Computed values

zincblende InP, carbon interstitial, neutral, 2 unpaired electrons; PBEsol; d_NN(C–P) 1.69 angstrom; radial force constant of the shortest C–P pair 25.5 eV/Å²; d_NN(C–In) 2.18 angstrom; radial force constant of the shortest C–In pair 8.8 eV/Å²; C–In distance to the 2nd nearest In atom 2.21 angstrom; bond-stretching force constant between carbon and its 2nd closest indium atom 7.3 eV/Å²